Simulation summary

ruthenium (0001) surface, bare before adsorption, with 15.9 × 10¹⁴ F atoms/cm² adsorbed (0.76 nm² slab cell) was studied in r2SCAN+rVV10 (remark: from a provisional projection), where its mean F-Ru ICOHP (added F bonded to 3 Ru, in an fcc hollow) equals -1.52 eV and its mean F-Ru bond order ICOBI (added F bonded to 3 Ru, in an fcc hollow) equals 0.16.